When Ti-site Hf in hexagonal TiSiC2 (P63mc) (site fraction 1/8) is calculated with PBEsol, the lattice parameter a is 3.235 angstrom, the lattice constant c is 10.35 angstrom, the mean distance between the dopant and its 4 nearest neighbours is 2.099 angstrom and the ΔV_atom/V_atom is 1.476 %.
We ran HSE06@PBE on the (11-20) facet of trigonal AlY2InN4 (P3m1) (slab thickness = 7.2 Å) and found that its theoretical direct gap Eg,dir is 2.231 eV.